First-principles data

| crystal | space group | system | method | remark | result | experiment |
|---|---|---|---|---|---|---|
| VNb2C2 (001) surface | C2/m, #12 | 11.0 Å film | hybrid DFT (HSE06) | - | E_vac − EF 3.0 eV | - |
| RbCaH2F | P4/mmm | Sb substituting for Ca, 1 in 6 | TM | doubtful: it includes the strain energy of another functional's geometry | substitution energy E_sub 4.6 eV | - |
| AuPd2Ca3 | - | thin film exposing the (110) face, about 7 Å thick | DFT-PBEsol | - | E_vac − EF 3.2 eV | - |
| NbAlC2 (11-20) surface | R-3m, #166 | 9.3 Å film | DFT (r2SCAN) | - | mean nearest-neighbour distance 2.076 angstrom; extent of the slab's atomic coordinates along the surface normal 7.789 angstrom; smallest interatomic separation 2.018 angstrom | - |
| ZrHfO (11-20) surface | P3m1, #156 | 8.1 Å film | hybrid DFT (HSE06) | - | E_vac − EF 2.9 eV | - |
| Ta3Te4 (0001) surface | P6_3/m, #176 | 7.1 Å film | DFT (r2SCAN) | - | calculated bandgap energy 0.0 eV | - |
| PbSe | P63/mmc | (11-20) surface, 4.2 Å film | DFT-PBEsol | - | E_vac − E_VBM 4.8 eV | - |
| AlCoIrHf | I-4m2, #119 | - | DFT (r2SCAN) | - | K0 198 GPa | - |
| Hf4S2Se5Te | Pm, #6 | neutral V_Se center (site 2 of 5), 48-atom cell | rVV10 | doubtful | cell spin magnetic moment 0.455 μ_B; highest spin moment of any atom 0.042 μ_B | - |
| AgYSSe (100) surface | P2_1, #4 | 12.5 Å film | DFT-PBEsol | - | E_vac − E_VBM 5.3 eV | - |
| Fe3Al | P63/mmc | - | PBEsol+SOC | - | magnetization M 1.7 μ_B/atom | Fe3Al (Fm-3m): saturation moment per atom 1.3 μB |
| Ni2MgP2 | I4/mmm, #139 | Pt_Ni center, 1 in 10 | SevenNet-0 (machine-learned potential) | - | substitution energy E_sub 0.1 eV | - |
| Ta2MoGa | P4/mmm | - | DFT-PBEsol | - | K0 210 GPa | - |
| InSc2N3 | I4/mmm, #139 | - | MS2 | - | me* 0.33 mₑ | - |
| Al2Zn2Pd3 (0001) surface | R-3m, #166 | 13.6 Å film | DFT (r2SCAN) | - | specific surface energy 1.2 J m-2 | - |
| Sc6SiAs2Se3 | C2/m, #12 | neutral V_Se center (site 2 of 2), 36-atom cell | DFT-PBEsol | - | electronic density of states near the Fermi level (within about 0.4 eV) 0.357 states/eV per atom | - |